First-principles data

We ran r2SCAN on HSE06 geometries on a Mg$_{Ga}$-Zn$_{Ga}$ pair in wurtzite GaN (charge 0, spin 1, about Cs symmetry, nucleus: Ga with 4 N at 1.93 to 1.95 Å, 3.76 Å from the atom with the most spin, mean of 2 alike) (remark: probably depends on the cell's size; the isotropic part lacks core polarization; in a test radical the isotropic part was over 25% off the all-electron value) and found that its isotropic ⁶⁹Ga hyperfine coupling a is -24.3 MHz and its axial ⁶⁹Ga hyperfine coupling b (A∥ = a + 2b) is 0.77 MHz.

We ran DD-PBE0 on HSE06 geometries on a C$_{O}$-Mg$_{Ga}$ pair in β-Ga$_{2}$O$_{3}$ (charge 0, spin 1/2, on the O site with 3 Ga at a mean 1.91 Å and the Ga site with 6 O at a mean 2.00 Å, about C1 symmetry, nucleus: Ga with 5 O at 1.97 to 2.08 Å and 1 C at 2.02 Å, 2.02 Å from the atom with the most spin) (remark: the isotropic part lacks core polarization) and found that its isotropic ⁶⁹Ga hyperfine coupling a is -44.7 MHz and its axial ⁶⁹Ga hyperfine coupling b (A∥ = a + 2b) is 7.02 MHz.